Calculated properties

When (001)-oriented polar orthorhombic Hf₀.₅Zr₀.₅O₂ (space group Pca2_1) between short-circuited titanium-terminated TiN(111) electrodes (8 cation planes thick, ordered alloy, rock-salt TiN strained to fit the film, abrupt single-domain model, polarization counted from cubic fluorite, with Nb in place of all the outermost cations and 1/2 O added for each outermost cation at its top interface, polarized toward the top interface) is calculated with TASK on r2SCAN+rVV10 geometries (remark: not checked against measurements; the reference film became distorted at an interface), the shift of the top interface's electron barrier from the stoichiometric interface's is 1.12 eV.